A neutral N-site vacancy (site 1 of 6) in GaAl5N6 [P3m1, trigonal] (48-atom cell, from the pure elements) was studied in PET-OMat-S (machine-learned potential), where its formation energy equals 4.39 eV.

A neutral Ge-on-Te antisite in Ge2STe [Cm] (under -2% of biaxial strain in the (100) plane ({0001} on the underlying hexagonal axes), 36-atom cell, from the pure elements) was studied in PBEsol, where its formation energy equals 1.23 eV.

Within SevenNet-l3i5 (machine-learned potential), a neutral Ti vacancy in HfZrTiN3 [P3m1] (24-atom cell, from the pure elements) is found to have a formation energy of 3.35 eV.

Within PBE, a neutral Br-site vacancy in vacancy-ordered double perovskite Cs2SnBr6 (36-atom cell, from the pure elements) (remark: doubtful: it includes the strain energy of another functional's geometry) is found to have a formation energy of 1.24 eV.

A neutral Te vacancy (site 3 of 3) in monoclinic NbTe2 [C2/m] (27-atom cell, Nb-rich) was studied in r2SCAN (remark: doubtful: it includes the strain energy of another functional's geometry), where its formation energy equals 1.92 eV.

Within PET-OMat-S (machine-learned potential), the neutral C self-interstitial in SnSi5C6 [C2, monoclinic] (36-atom cell, from the pure elements) is found to have a formation energy of 4.90 eV.

Within PET-OMAD-S+D3(BJ) (machine-learned potential), a neutral Hg vacancy in ZnHgSeTe [R3m] (28-atom cell, from the pure elements) is found to have a formation energy of 0.38 eV.

A neutral Hf-on-Co antisite in Hf2CoCu [P4/mmm, tetragonal] (32-atom cell, from the pure elements) was studied in r2SCAN (remark: doubtful: it includes the strain energy of another functional's geometry), where its formation energy equals 1.39 eV.